DFT results

trigonal Ta2MoSi2C5 (#156), Ga(Si) (site 1 of 2), 1 in 8 by optB86b-vdW (remark: doubtful: it includes the strain energy of another functional's geometry) -> substitution energy 0.7 eV
tetragonal La2Fe2GeSi (#99), Al(Si), 1 in 4 by DFT (PBEsol) -> substitution energy 1.5 eV
cubic NbMoCr4 (#216), vanadium atom occupying a molybdenum lattice site, 1 in 4 by BLYP (remark: doubtful: it includes the strain energy of another functional's geometry) -> substitution energy -0.2 eV
InBiO4 (P2/c), Ga substituting for In, 1 in 4 by DFT (LDA) (remark: doubtful: it includes the strain energy of another functional's geometry) -> substitution energy -0.4 eV